Simulation summary

With r²SCAN+rVV10, we obtain for BeGeW2Te6 [#4] a V/N of 26.7 Å^3/atom.
With r2SCAN, we obtain for Pt3Ge [I4/mcm] a V/N of 15.3 Å^3/atom.
With HSE06, we obtain for KMn2AsTe [#107] a calculated E_g of 1.70 eV.
With r2SCAN, we obtain for In2IrO5 [#12] a calculated minimum direct band gap of 0.46 eV.